Relaxed structures from a DFT study of Cu on Ga's site at the threading screw (c-type) dislocation in GaN (P63mc)

They can include metastable forms and reference structures, such as a clean host or a free molecule. Learned potentials proposed many of the starting structures, and made any amorphous part.

The defect in the dipole's cell (CuGa335N336, charge +1, net moment 1 μB), relaxed in r2SCAN:
672
Lattice="17.5781 -19.2567 2.5678 20.6375 19.2567 -2.5087 0 0 10.3674" pbc="T T T"
N 15.365 13.302 -1.363
N 16.959 10.538 -1.328
N 23.306 10.57 -1.312
N 24.89 13.333 -1.297
N 20.132 10.555 -1.241
N 18.533 13.317 -1.173
N 21.712 13.328 -1.158
N 23.286 16.094 -0.988
Ga 13.752 8.686 -0.908
Ga 26.519 8.739 -0.908
N 20.105 16.083 -0.932
Ga 15.34 11.447 -0.782
Ga 15.35 5.943 -0.658
Ga 24.914 6.008 -0.704
Ga 16.941 8.701 -0.679
Ga 23.324 8.735 -0.68
Ga 24.921 11.481 -0.742
Ga 20.135 8.716 -0.601
Ga 18.531 11.458 -0.61
Ga 21.725 11.472 -0.598
Ga 18.546 5.96 -0.514
Ga 21.738 5.973 -0.527
Ga 16.925 14.201 -0.546
Ga 23.317 14.222 -0.51
Ga 23.349 3.228 -0.371
Ga 20.121 14.21 -0.449
Ga 16.963 3.209 -0.332
Ga 20.158 3.22 -0.289
N 4.249 3.237 -0.249
Ga 18.513 16.945 -0.215
Ga 21.702 16.962 -0.216
Ga 12.204 0.46 0.016
Ga 15.394 0.465 -0.013
Ga 18.584 0.468 -0.003
Ga 21.77 0.477 0.003
Ga 24.966 0.466 -0.018
N 32.813 3.209 0.018
N 7.498 3.225 0.059
N 9.267 0.386 0.232
Ga 2.635 2.286 0.235
Ga 23.391 -2.275 0.384
Ga 5.831 2.283 0.353
Ga 34.464 2.268 0.4
N 28.208 -3.309 0.511
Ga 13.829 -2.282 0.476
N 9.056 5.944 0.504
N 31.231 5.966 0.46
Ga 26.578 -2.288 0.642
N 29.612 3.183 0.627
Ga 31.263 2.212 0.658
N 10.623 8.698 0.703
N 29.658 8.735 0.717
N 29.788 -5.983 0.837
Ga 24.973 -5.04 0.79
N 8.947 -3.141 0.769
N 10.745 3.209 0.807
Ga 32.872 5.028 0.836
N 7.427 -5.919 0.909
Ga 12.245 -5.017 0.9
Ga 10.636 -2.241 0.931
Ga 9.056 2.381 0.871
Ga 7.397 5.025 0.874
N 28.071 5.963 0.893
N 12.227 5.94 0.974
N 13.794 8.697 1.048
N 26.486 8.733 1.048
Ga 10.651 -7.76 1.13
Ga 26.555 -7.819 1.091
Ga 28.118 -5.089 1.22
N 31.349 -3.18 1.207
N 29.141 -0.548 1.191
Ga 8.988 7.77 1.155
N 15.379 11.459 1.173
N 24.895 11.498 1.214
N 5.81 -3.161 1.311
N 26.503 3.179 1.285
Ga 29.707 5.012 1.286
N 15.377 5.92 1.299
N 24.908 5.957 1.251
N 16.962 8.695 1.276
N 23.312 8.724 1.274
N 18.545 11.468 1.344
Ga 9.062 -4.979 1.354
N 13.808 3.134 1.435
Ga 10.587 5.018 1.392
N 18.557 5.935 1.441
N 21.736 5.946 1.428
N 20.137 8.709 1.353
N 21.719 11.483 1.355
N 16.96 14.228 1.408
N 23.301 14.253 1.445
Ga 7.475 -7.763 1.485
Ga 29.737 -7.819 1.465
Ga 12.166 7.779 1.543
Ga 28.116 7.805 1.518
N 20.126 14.238 1.505
N 34.498 -3.17 1.557
Ga 29.643 -2.383 1.567
Ga 28.106 2.17 1.65
N 16.981 3.164 1.625
N 23.345 3.173 1.586
Ga 31.311 -5.06 1.719
N 7.164 -0.37 1.659
N 20.164 3.176 1.667
Ga 13.753 10.531 1.663
Ga 26.521 10.569 1.701
N 18.53 16.992 1.739
N 21.703 17 1.739
Ga 5.873 -5.028 1.777
N 4.165 -0.391 1.806
N 28.244 0.187 1.833
Ga 26.538 5.055 1.778
Ga 15.349 7.779 1.844
Ga 24.93 7.813 1.827
Ga 7.396 -2.252 1.883
N 1.027 -0.412 1.861
N 32.912 -0.398 1.905
N 36.088 -0.422 1.938
N 15.421 0.393 1.943
N 24.996 0.385 1.947
Ga 13.757 5.023 1.868
Ga 16.942 10.532 1.903
Ga 23.33 10.562 1.918
Ga 15.348 13.27 1.87
Ga 24.925 13.32 1.93
N 12.256 0.288 1.971
N 18.599 0.415 1.953
N 21.788 0.418 1.96
Ga 18.544 7.791 1.995
Ga 21.739 7.803 1.989
Ga 20.136 10.547 1.989
Ga 12.236 2.217 2.051
Ga 16.955 5.039 2.094
Ga 23.344 5.053 2.057
Ga 18.534 13.286 2.056
Ga 21.728 13.302 2.072
Ga 4.247 -2.28 2.187
Ga 32.883 -2.319 2.205
N 2.62 2.349 2.192
Ga 24.947 2.297 2.237
Ga 20.15 5.049 2.151
Ga 23.319 16.056 2.239
N 15.397 -16.031 2.315
N 18.61 -16.026 2.256
N 17.022 -2.338 2.273
N 20.214 -2.33 2.257
N 23.416 -2.335 2.343
Ga 8.808 0.341 2.308
Ga 15.388 2.285 2.312
N 5.807 2.378 2.303
Ga 20.122 16.039 2.296
N 13.84 -2.362 2.427
Ga 18.572 2.297 2.388
Ga 21.76 2.304 2.379
N 34.449 2.333 2.365
N 17.003 -13.29 2.503
N 20.214 -13.288 2.511
N 18.617 -5.073 2.481
N 21.814 -5.07 2.534
N 18.61 -10.551 2.604
N 17.013 -7.813 2.626
N 20.215 -7.811 2.616
N 15.421 -5.08 2.578
N 26.638 -2.393 2.619
Ga 2.608 0.46 2.594
Ga 5.72 0.472 2.583
N 31.245 2.364 2.648
N 13.794 -13.289 2.65
N 23.428 -13.295 2.693
N 15.406 -10.551 2.679
N 21.817 -10.553 2.685
N 25.009 -5.074 2.746
Ga 13.852 -0.46 2.748
Ga 17.013 -0.454 2.693
Ga 20.189 -0.448 2.694
Ga 23.371 -0.443 2.721
Ga 34.556 0.439 2.718
Ga 37.677 0.452 2.681
Ga 17.019 -16.974 2.811
N 13.814 -7.814 2.787
N 23.414 -7.813 2.758
Ga 26.532 -0.504 2.782
N 8.969 2.268 2.827
N 7.425 5.057 2.827
N 32.847 5.085 2.794
N 25.02 -10.558 2.921
N 12.202 -10.535 2.9
N 12.233 -5.089 2.852
N 10.68 -2.422 2.891
Ga 31.692 0.599 2.92
N 26.607 -7.803 3.049
Ga 18.618 -3.203 2.973
Ga 21.8 -3.198 3.013
Ga 4.207 3.21 2.978
Ga 15.421 -14.223 3.126
Ga 18.61 -14.222 3.062
Ga 21.796 -14.224 3.148
N 10.609 -7.768 3.087
Ga 15.447 -3.21 3.061
Ga 10.722 -0.535 3.102
N 9.034 7.762 3.112
Ga 17.018 -11.469 3.235
Ga 20.203 -11.469 3.24
Ga 17.029 -5.961 3.199
Ga 20.208 -5.957 3.181
N 28.209 -5.049 3.183
Ga 24.982 -3.202 3.198
Ga 32.896 3.232 3.229
N 29.638 5.02 3.244
Ga 15.432 -8.717 3.336
Ga 18.614 -8.714 3.254
Ga 21.796 -8.716 3.324
Ga 23.385 -5.959 3.315
N 9.008 -4.989 3.315
Ga 7.382 3.176 3.271
Ga 13.83 -11.463 3.38
Ga 23.386 -11.474 3.405
N 7.431 -7.751 3.442
N 29.785 -7.8 3.422
Ga 13.854 -5.971 3.376
Ga 12.304 -3.239 3.357
N 10.631 4.968 3.353
Ga 24.975 -8.721 3.545
N 29.902 -2.334 3.501
N 12.207 7.75 3.501
N 28.069 7.795 3.476
Ga 12.239 -8.699 3.56
Ga 26.555 -5.959 3.626
N 13.787 10.53 3.618
Ga 10.65 -11.461 3.666
Ga 10.655 -5.929 3.717
N 5.839 -4.979 3.736
N 31.387 -5.046 3.677
Ga 28.176 -3.215 3.749
N 27.945 2.206 3.673
N 26.465 5.04 3.729
Ga 8.983 5.919 3.728
Ga 31.283 5.951 3.684
N 26.485 10.567 3.656
N 7.426 -2.172 3.842
Ga 29.594 3.191 3.815
N 13.801 4.984 3.825
N 15.378 7.765 3.799
N 24.895 7.804 3.78
N 15.354 13.323 3.823
Ga 9.062 -8.689 3.887
Ga 28.149 -8.724 3.882
N 18.55 7.784 3.948
N 21.723 7.795 3.943
Ga 10.573 8.691 3.93
Ga 29.7 8.726 3.943
N 16.954 10.546 3.857
N 20.13 10.557 3.942
N 23.307 10.566 3.872
N 24.889 13.331 3.886
Ga 9.079 -3.163 3.973
N 12.248 2.175 3.996
Ga 10.57 3.133 3.999
N 16.971 5.011 4.048
N 23.308 5.032 4.011
N 18.528 13.322 4.012
N 21.71 13.328 4.026
Ga 29.738 -5.978 4.064
Ga 7.476 -5.927 4.136
N 4.248 -2.234 4.143
N 20.142 5.026 4.105
Ga 28.105 5.974 4.125
N 32.96 -2.268 4.162
N 24.868 2.259 4.19
Ga 12.158 5.926 4.201
N 23.283 16.095 4.196
N 15.39 2.245 4.266
N 18.565 2.263 4.342
N 21.732 2.269 4.334
Ga 13.75 8.694 4.275
Ga 26.519 8.731 4.275
N 20.099 16.088 4.252
Ga 15.334 11.46 4.401
Ga 24.921 11.478 4.442
Ga 31.34 -3.272 4.454
Ga 5.894 -3.175 4.535
Ga 29.831 -0.7 4.457
N 2.643 0.499 4.546
N 5.848 0.533 4.516
Ga 26.492 3.245 4.485
Ga 15.348 5.947 4.525
Ga 24.919 5.988 4.476
Ga 16.938 8.706 4.505
Ga 23.326 8.73 4.503
N 16.985 -0.492 4.648
N 20.168 -0.486 4.649
N 37.674 0.49 4.635
Ga 20.134 8.718 4.582
Ga 18.528 11.462 4.575
Ga 21.725 11.472 4.585
Ga 16.919 14.212 4.639
N 13.782 -0.509 4.704
N 23.326 -0.489 4.675
N 26.427 -0.495 4.721
N 34.505 0.48 4.673
Ga 13.749 3.196 4.658
Ga 18.544 5.964 4.669
Ga 21.735 5.976 4.657
Ga 20.118 14.213 4.735
Ga 23.316 14.222 4.674
N 17.007 -16.921 4.768
Ga 34.514 -3.239 4.78
N 31.371 0.409 4.764
Ga 23.33 3.237 4.815
N 18.604 -3.229 4.928
Ga 7.509 -0.404 4.898
Ga 27.997 0.558 4.862
N 4.25 3.237 4.935
Ga 16.959 3.211 4.851
Ga 20.149 3.223 4.895
N 18.605 -14.177 5.016
N 15.397 -3.232 5.017
N 21.808 -3.229 4.97
Ga 4.26 -0.451 5.041
Ga 18.504 16.956 4.971
Ga 21.698 16.963 4.968
N 15.405 -14.181 5.082
N 21.803 -14.169 5.102
N 20.214 -5.968 5.135
Ga 1.063 -0.464 5.093
N 10.468 -0.407 5.084
N 17.007 -11.443 5.188
N 20.209 -11.441 5.193
N 18.611 -8.705 5.207
N 17.008 -5.967 5.153
N 25.015 -3.229 5.156
Ga 32.967 -0.543 5.192
Ga 36.106 -0.48 5.178
Ga 12.202 0.46 5.2
Ga 15.391 0.465 5.171
Ga 18.575 0.468 5.181
Ga 21.745 0.479 5.188
Ga 24.887 0.504 5.162
N 7.498 3.225 5.242
N 32.829 3.229 5.186
N 13.805 -11.44 5.335
N 15.406 -8.703 5.29
N 21.816 -8.71 5.278
N 13.797 -5.961 5.333
N 23.42 -5.972 5.272
N 12.169 -3.204 5.321
N 23.413 -11.453 5.359
N 9.266 0.385 5.416
Ga 2.638 2.286 5.419
Ga 15.431 -16.053 5.542
Ga 18.609 -16.049 5.484
N 12.199 -8.698 5.517
N 25.018 -8.723 5.501
Ga 17.011 -2.284 5.502
Ga 20.196 -2.281 5.485
Ga 5.832 2.283 5.537
N 10.607 -11.461 5.623
N 26.62 -5.96 5.581
Ga 23.378 -2.272 5.569
Ga 34.474 2.272 5.588
N 31.238 5.975 5.64
Ga 17.017 -13.299 5.732
Ga 20.198 -13.297 5.741
N 10.59 -5.931 5.676
Ga 18.612 -5.036 5.711
N 28.262 -3.16 5.704
Ga 13.828 -2.283 5.66
N 9.056 5.944 5.688
Ga 18.61 -10.545 5.834
N 9.018 -8.695 5.843
N 28.199 -8.731 5.838
Ga 20.205 -7.791 5.846
Ga 15.428 -5.037 5.808
Ga 21.796 -5.035 5.764
Ga 26.551 -2.257 5.815
N 29.581 3.224 5.765
Ga 13.838 -13.291 5.875
Ga 23.38 -13.307 5.919
Ga 15.427 -10.542 5.908
Ga 21.795 -10.548 5.914
Ga 17.02 -7.79 5.856
Ga 31.273 2.337 5.881
N 10.622 8.699 5.886
N 29.655 8.737 5.9
Ga 13.834 -7.787 6.017
Ga 23.389 -7.795 5.988
N 29.785 -5.955 6.017
Ga 24.972 -5.03 5.979
N 8.947 -3.143 5.953
N 10.744 3.209 5.99
Ga 32.884 5.047 6.033
Ga 24.98 -10.562 6.148
Ga 12.238 -10.538 6.126
N 7.426 -5.922 6.093
Ga 12.244 -5.02 6.084
Ga 10.635 -2.242 6.115
Ga 9.056 2.38 6.055
Ga 7.397 5.025 6.057
N 28.061 5.975 6.079
N 12.226 5.941 6.157
N 13.793 8.699 6.231
N 26.482 8.738 6.23
Ga 10.649 -7.765 6.313
Ga 26.566 -7.793 6.274
Ga 8.987 7.77 6.338
Ga 28.143 -5.004 6.389
N 31.31 -3.122 6.414
N 26.47 3.198 6.436
N 24.893 5.969 6.429
N 15.376 11.463 6.355
N 24.893 11.501 6.397
Ga 9.061 -4.981 6.537
N 5.809 -3.162 6.495
Ga 29.712 5.053 6.462
N 15.376 5.921 6.482
N 16.96 8.697 6.459
N 20.135 8.711 6.536
N 23.307 8.729 6.456
N 18.543 11.472 6.528
N 21.716 11.485 6.539
Ga 29.733 -7.797 6.648
N 13.807 3.135 6.619
Ga 10.587 5.018 6.575
N 18.554 5.936 6.625
N 21.732 5.949 6.612
N 16.955 14.237 6.593
N 23.299 14.254 6.629
Ga 7.474 -7.766 6.668
N 34.489 -3.157 6.74
Ga 12.165 7.78 6.726
Ga 28.112 7.815 6.705
N 20.123 14.24 6.689
N 7.163 -0.371 6.843
N 16.98 3.164 6.809
N 23.338 3.18 6.774
Ga 13.752 10.532 6.845
Ga 31.298 -5.026 6.903
Ga 29.682 -2.154 6.88
N 28.194 0.425 6.885
Ga 28.127 2.381 6.928
N 20.161 3.178 6.851
Ga 26.517 5.07 6.949
Ga 26.519 10.573 6.885
N 18.525 16.993 6.924
N 21.7 17.001 6.923
Ga 5.872 -5.029 6.961
N 1.017 -0.41 7.047
N 4.161 -0.392 6.991
Ga 15.348 7.78 7.027
Ga 24.925 7.82 7.01
Ga 15.343 13.275 7.049
Ga 7.395 -2.253 7.067
N 32.848 -0.369 7.133
N 36.053 -0.41 7.133
N 15.42 0.393 7.127
N 18.597 0.416 7.138
N 21.782 0.42 7.146
N 24.974 0.403 7.127
Ga 13.757 5.023 7.051
Ga 16.94 10.534 7.085
Ga 23.328 10.565 7.101
Ga 24.924 13.321 7.114
N 12.255 0.288 7.155
Ga 12.236 2.217 7.235
Ga 23.339 5.059 7.244
Ga 18.542 7.793 7.179
Ga 21.736 7.806 7.173
Ga 20.134 10.549 7.172
Ga 18.53 13.29 7.239
N 29.421 -0.203 7.343
Ga 16.954 5.039 7.277
Ga 20.148 5.051 7.335
Ga 21.725 13.304 7.255
N 18.613 -16.024 7.439
Ga 4.245 -2.281 7.371
N 20.212 -2.329 7.441
Ga 32.878 -2.296 7.403
N 2.62 2.348 7.375
Ga 24.947 2.311 7.427
Ga 23.316 16.057 7.422
N 15.403 -16.028 7.498
N 17.021 -2.337 7.456
N 23.412 -2.328 7.527
Ga 8.806 0.34 7.491
Ga 15.388 2.286 7.496
N 34.45 2.344 7.544
N 5.806 2.377 7.486
Ga 20.118 16.041 7.478
N 13.839 -2.361 7.611
Ga 18.571 2.298 7.572
Ga 21.757 2.306 7.563
N 17.006 -13.289 7.686
N 20.215 -13.287 7.695
N 18.616 -5.072 7.665
N 21.813 -5.068 7.718
N 13.799 -13.284 7.831
N 18.611 -10.55 7.788
N 17.014 -7.812 7.809
N 20.215 -7.81 7.799
N 15.421 -5.079 7.761
N 26.634 -2.349 7.782
Ga 2.602 0.46 7.778
Ga 5.718 0.471 7.767
N 31.251 2.443 7.834
N 23.428 -13.295 7.876
N 21.818 -10.551 7.868
N 15.408 -10.549 7.862
N 23.415 -7.809 7.942
N 25.008 -5.059 7.933
Ga 13.851 -0.46 7.931
Ga 17.012 -0.454 7.878
Ga 20.188 -0.447 7.88
Ga 23.373 -0.436 7.908
Ga 26.566 -0.441 7.927
Ga 34.476 0.451 7.91
Ga 37.656 0.453 7.865
Ga 31.293 0.553 7.919
Ga 17.024 -16.973 7.996
N 13.815 -7.812 7.97
N 12.232 -5.089 8.036
N 8.968 2.266 8.011
N 7.425 5.054 8.011
N 32.861 5.088 7.987
N 25.018 -10.558 8.103
N 12.204 -10.531 8.081
N 10.679 -2.422 8.075
Ga 18.612 -14.221 8.246
N 26.603 -7.806 8.228
Ga 15.446 -3.209 8.245
Ga 18.618 -3.203 8.157
Ga 21.8 -3.195 8.197
Ga 4.206 3.209 8.161
Ga 15.425 -14.22 8.311
Ga 21.797 -14.224 8.332
N 10.609 -7.767 8.27
N 28.2 -5.059 8.342
Ga 10.721 -0.535 8.286
N 9.033 7.757 8.295
Ga 17.02 -11.468 8.418
Ga 20.204 -11.468 8.424
Ga 18.615 -8.713 8.438
Ga 17.029 -5.96 8.383
Ga 20.208 -5.956 8.364
Ga 24.989 -3.178 8.381
Ga 32.899 3.216 8.426
N 29.668 5.094 8.419
Ga 15.433 -8.715 8.519
Ga 21.796 -8.714 8.508
Ga 23.386 -5.953 8.499
N 9.007 -4.989 8.498
Ga 12.304 -3.238 8.541
Ga 7.382 3.174 8.455
N 10.632 4.965 8.537
Ga 13.833 -11.457 8.564
Ga 23.386 -11.475 8.588
N 29.782 -7.796 8.605
N 7.43 -7.75 8.626
Ga 13.855 -5.97 8.56
Ga 12.241 -8.695 8.743
Ga 24.973 -8.722 8.727
N 12.208 7.745 8.684
N 28.071 7.815 8.66
Ga 10.653 -11.449 8.848
Ga 26.551 -5.965 8.799
N 29.844 -2.313 8.846
N 28.041 2.498 8.822
N 13.792 10.518 8.801
N 26.484 10.574 8.84
Ga 10.655 -5.928 8.9
N 5.838 -4.978 8.919
N 31.379 -5.038 8.854
Ga 28.156 -3.247 8.934
N 26.456 5.089 8.904
Ga 8.982 5.915 8.912
Ga 31.31 5.986 8.868
N 7.425 -2.172 9.026
Ga 29.717 3.288 9.033
N 13.802 4.982 9.009
N 15.38 7.76 8.983
N 24.89 7.819 8.964
Ga 9.062 -8.686 9.07
Ga 28.148 -8.724 9.065
N 18.552 7.78 9.132
N 21.725 7.794 9.127
Ga 10.573 8.682 9.114
Ga 29.705 8.736 9.128
Ga 29.734 -5.974 9.247
Ga 9.079 -3.162 9.157
N 12.249 2.174 9.18
Ga 10.571 3.131 9.183
N 16.974 5.009 9.232
N 23.314 5.032 9.198
Ga 7.475 -5.925 9.32
N 32.949 -2.257 9.348
N 4.247 -2.233 9.327
N 20.146 5.024 9.289
Ga 28.113 5.994 9.303
N 24.915 2.267 9.383
Ga 12.159 5.922 9.385
N 15.393 2.245 9.45
N 18.572 2.262 9.527
N 21.746 2.268 9.517
Ga 31.333 -3.263 9.635
Ga 29.589 -0.526 9.601
Ga 5.893 -3.174 9.719
N 2.638 0.499 9.73
N 5.846 0.532 9.7
Cu 27.647 0.895 9.653
Ga 26.508 3.322 9.695
N 16.991 -0.491 9.832
N 20.183 -0.483 9.834
N 37.66 0.489 9.818
Ga 13.751 3.195 9.842
N 26.536 -0.559 9.941
N 13.785 -0.508 9.888
N 23.365 -0.483 9.864
N 31.259 0.46 9.882
N 34.467 0.481 9.862
N 17.007 -16.919 9.952
Ga 34.503 -3.227 9.966
N 18.608 -3.227 10.112
Ga 7.508 -0.403 10.082
N 18.606 -14.177 10.2
N 15.399 -3.23 10.201
N 21.814 -3.226 10.154
Ga 4.257 -0.451 10.224
N 15.41 -14.18 10.266
N 21.802 -14.171 10.285
N 17.009 -5.966 10.337
N 20.215 -5.967 10.319
N 25.023 -3.236 10.342
Ga 1.054 -0.463 10.273
Ga 32.858 -0.493 10.288
Ga 36.078 -0.477 10.346
N 10.469 -0.406 10.267
N 17.009 -11.442 10.372
N 20.209 -11.442 10.376
N 18.611 -8.705 10.391
N 23.41 -11.458 10.542
N 13.81 -11.435 10.519
N 15.408 -8.701 10.473
N 21.814 -8.711 10.461
N 13.8 -5.957 10.516
N 23.417 -5.975 10.454
N 12.17 -3.202 10.504
Ga 15.428 -16.054 10.725
Ga 18.608 -16.05 10.668
N 12.203 -8.689 10.699
N 25.009 -8.737 10.683
Ga 17.014 -2.283 10.685
Ga 20.202 -2.28 10.669
N 10.619 -11.434 10.804
N 26.601 -6.003 10.758
Ga 17.019 -13.299 10.916
Ga 20.198 -13.298 10.924
N 10.591 -5.927 10.86
Ga 18.614 -5.035 10.895
Ga 21.798 -5.035 10.947
Ga 18.611 -10.544 11.018
N 9.02 -8.687 11.026
N 28.197 -8.743 11.022
Ga 17.022 -7.788 11.04
Ga 20.205 -7.79 11.029
Ga 15.43 -5.034 10.992
Ga 13.845 -13.288 11.061
Ga 23.379 -13.31 11.103
Ga 15.43 -10.54 11.093
Ga 21.794 -10.55 11.098
Ga 13.837 -7.782 11.201
Ga 23.387 -7.799 11.171
Ga 24.976 -10.571 11.332
Ga 12.248 -10.526 11.311
